Calculated properties

compound, space group, system, method, remark, ⁶⁷Zn Fermi contact parameter a [MHz], ⁶⁷Zn anisotropic hyperfine constant b (A∥ = a + 2b) [MHz]
corundum (Al2O3), -, "chlorine–zinc defect pair (ClO–ZnAl), charge +1, spin 1/2, about C1 symmetry, nucleus: Zn with 3 O at 1.84 to 1.90 Å and 1 Cl at 2.41 Å, part of the defect, 2.77 Å from the atom with the most spin", HSE, the isotropic part lacks core polarization, -2.94, 0.59
wurtzite ZnO, P63mc, "Pd on Zn's site, charge -1, spin 1/2, about Cs symmetry, nucleus: Zn with 4 O at 1.95 to 1.98 Å, 2.96 Å from the atom with the most spin, mean of 2 alike", r²SCAN on HSE06 geometries, the isotropic part lacks core polarization, -6.95, -0.77
hexagonal La2O3, -, "zinc-on-lanthanum substitution (ZnLa), charge +1, spin 1, about Cs symmetry, nucleus: Zn with 4 O at 2.00 to 2.09 Å, part of the defect, 3.34 Å from the atom with the most spin", PBEsol on HSE06 geometries, "a lower, rearranged state exists; the isotropic part lacks core polarization", -2.38, 0.02
InGaZnO4, P2/m, "Li on Zn's site next to Li on Zn's site, Ga and Zn ordered in rows, charge -1, spin 1/2, about Cs symmetry, nucleus: Zn with 4 O at 1.96 to 2.03 Å, 4.11 Å from the atom with the most spin, mean of 2 alike", r²SCAN on HSE06 geometries, the isotropic part lacks core polarization, -1.69, 0.32
rutile SnO2, -, "zinc–zinc defect pair (ZnSn–ZnSn), charge -3, spin 1/2, about Cs symmetry, nucleus: Zn with 6 O at 2.05 to 2.21 Å, part of the defect, 2.21 Å from the atom with the most spin", PBEsol on HSE06 geometries, a mean over unlike nuclei or directions; another electronic state than HSE06's; the isotropic part lacks core polarization, -15.2, -1.85
monoclinic Ga2O3, -, "nitrogen–zinc defect pair (NO–ZnGa), charge +2, spin 1, on the Ga site with 4 O at a mean 1.84 Å and the O site with 3 Ga at a mean 1.91 Å, about C1 symmetry, nucleus: Zn with 3 O at 1.85 to 1.91 Å and 1 N at 2.20 Å, part of the defect, 2.2 Å from the atom with the most spin", DD-PBE0 on HSE06 geometries, the ground state is unsure; the isotropic part lacks core polarization, -5.99, 2.76
bixbyite In2O3, No. 206, "tin–zinc defect pair (SnIn–ZnIn), charge +1, spin 1/2, on the In site with 6 O at a mean 2.19 Å and the In site with 6 O at a mean 2.19 Å, about C1 symmetry, nucleus: Zn with 4 O at 2.01 to 2.15 Å, part of the defect, 2.63 Å from the atom with the most spin", PBEsol on HSE06 geometries, "a lower, rearranged state exists; the isotropic part lacks core polarization", -12.5, 2.78